{"formula": "Ti3FeSi4", "sg": "R3", "xc": "optB88-vdW", "electronic DOS in a window of about ±0.2 eV centered on the Fermi energy [states/eV per atom]": 0.663, "degree of spin polarisation around EF [%]": 4.53, "largest on-site spin moment [μ_B]": 0.813}